First-principles data

crystal; symmetry; functional; calculated direct gap E_g,dir [eV]
Cd2Zn5S4Se3; R3m; B3LYP; 1.976